Computed values

PBEsol gives tetragonal Au1 Pt2 Ti3 (P4/mmm) a calculated bandgap of 0.00 eV. evGW0@r²SCAN predicts that monoclinic Cs3 In2 Rb1 Te4 Tl2 (Pm) has a calculated bandgap of 1.98 eV. r²SCAN gives tetragonal Al4 Sb5 Sc1 (I-4) a calculated bandgap of 1.47 eV. DD-PBE0 predicts that monoclinic Cl4 F2 Rb2 Si1 (C2/m) has a calculated bandgap of 8.23 eV.